Simulation summary

RbHgSb in P63/mmc, type: half-Heusler | a second structure type | computed functional's gap in the half-Heusler form: 0.00 eV